formula  space group  case  theory  remark  result
3C-carborundum  -  Ir incorporated on the Si sublattice, 3C polytype, charge 0, spin 1/2, about Cs symmetry, nucleus: C with 3 Si at 1.87 to 1.91 Å and 1 Ir at 1.99 Å, 1.99 Å from the atom with the most spin, mean of 2 alike  DD-PBE0 on HSE06 geometries  probably depends on the cell's size  isotropic ¹³C hyperfine coupling a -0.94 MHz; axial ¹³C hyperfine coupling b (A∥ = a + 2b) 4.56 MHz; net spin on the atom (in its Voronoi cell) 0.048 electrons
C (carbon)  No. 227  Mg–Ge complex (Mg$_{C}$–Ge$_{C}$), charge -1, spin 1/2, about Cs symmetry, nucleus: C with 4 C at 1.51 to 1.55 Å, 4.37 Å from the atom with the most spin, mean of 2 alike  HSE  -  isotropic ¹³C hyperfine coupling a 15.7 MHz; axial ¹³C hyperfine coupling b (A∥ = a + 2b) 1.21 MHz; net spin on the atom (in its Voronoi cell) 0.013 electrons; net s spin on the atom (in its PAW sphere) 0.002 electrons; net p spin on the atom (in its PAW sphere) 0.004 electrons